Simulation summary

## Si with 2 C and 1 O added and 2 host atom(s) removed (configuration 341511)
PBEsol results
E_rel (start = 0): -0.06 eV